DFT results

uranium zirconium carbide U4Zr5C9 in #139; PBEsol; bulk modulus: 223 GPa
Gd2LuNO5Ti in #36; r²SCAN; bulk modulus: 148 GPa
AlAsCdTe in #31; r²SCAN; bulk modulus: 54 GPa
BaH3LaO in #11; r²SCAN+rVV10; bulk modulus: 49 GPa
Mg3N6Te2 in R-3; r²SCAN+rVV10; bulk modulus: 128 GPa
magnesium chromium zirconium nitride MgCrZr2N4 in #119; r²SCAN; bulk modulus: 216 GPa
Dy2ScAlO6 in P21/c; r²SCAN; bulk modulus: 200 GPa
vanadium tungsten nitride V12WN3 in #148; r²SCAN; bulk modulus: 233 GPa
TaCoNi2 intermetallic in #63; r²SCAN; bulk modulus: 224 GPa
magnesium nickel oxide MgNi2O3 in #160; r²SCAN+U; bulk modulus: 195 GPa
rubidium palladium sulfide Rb2Pd3S4 in #69; r²SCAN; bulk modulus: 26 GPa
Ca2KO12ReW2 in #15; r²SCAN; bulk modulus: 57 GPa
C4Ca2Hf3O2Zr in #51; r²SCAN; bulk modulus: 182 GPa
LaCu4Ga intermetallic in #65; r²SCAN; bulk modulus: 106 GPa
Mg3SiTe in #166; r²SCAN+rVV10; bulk modulus: 32 GPa
mercury molybdenum oxide Hg2Mo2O7 in #2; r²SCAN+rVV10; bulk modulus: 56 GPa